First-principles data

When Lu2ZrO5 (0 1 0) (space group Cmcm) (10.9 Å thick) is calculated with r2SCAN meta-GGA, the ionisation energy is 6.55 eV.